Calculated properties

Formula  Symmetry  Case  Theory  Result
antimony tritelluride (Sb₂Te₃)  -  Te knock-on, tetradymite structure, bonded to 3 Sb, 140-atom cell at 0 K, at r2SCAN+rVV10's lattice, kicked about 3° off [0001], 53° from pointing at a bonded neighbour, on a line that passes 2.3 Å from the Te atom 3.8 Å ahead  r²SCAN molecular dynamics  maximum excursion d_max of the primary knock-on atom (PKA) following a recoil of 6.91 eV 2.48 Å; maximum excursion d_max of the primary knock-on atom (PKA) following a recoil of 8.29 eV 2.80 Å; maximum excursion d_max of the primary knock-on atom (PKA) following a recoil of 9.95 eV 3.12 Å; maximum excursion d_max of the primary knock-on atom (PKA) following a recoil of 10.9 eV 3.27 Å; maximum excursion d_max of the primary knock-on atom (PKA) following a recoil of 11.9 eV 3.40 Å
BN  F-43m  recoiling B atom, bonded to 4 N, 184-atom cell at 0 K, kicked along [0.27 -0.77 1], 48° from pointing at a bonded neighbour, on a line that passes 0.6 Å from the B atom 2.5 Å ahead  r²SCAN molecular dynamics  maximum excursion d_max of the primary knock-on atom (PKA) following a recoil of 29.7 eV 3.24 Å; maximum excursion d_max of the primary knock-on atom (PKA) following a recoil of 32.6 eV 3.35 Å; maximum excursion d_max of the primary knock-on atom (PKA) following a recoil of 35.7 eV 3.44 Å; maximum excursion d_max of the primary knock-on atom (PKA) following a recoil of 42.8 eV 3.55 Å; maximum excursion d_max of the primary knock-on atom (PKA) following a recoil of 51.4 eV 3.64 Å; maximum excursion d_max of the primary knock-on atom (PKA) following a recoil of 61.6 eV 3.72 Å